First-principles data

amorphous In-Ga-Zn oxide (In:Ga:Zn = 4:2:3), H atom (neighbours Zn at 1.62 Å (which has 3 O), In at 2.01 Å (5 O); nearest O at 2.65 and 2.70 Å) at an O vacancy holding one H (charge +1; as H on metal; the missing O was bonded to 3 In and 1 Zn; nearest metals In at 1.9 Å, Zn at 2.0 Å, In at 2.5 Å, In at 3.1 Å and Zn at 3.5 Å); HSE06 on r²SCAN geometries (remark: such values missed their lab check, which had only other elements; a learned potential made the glass); C_Q (e²qQ/h) of ²H: 0.077 MHz; electric-field-gradient (EFG) asymmetry η: 0.13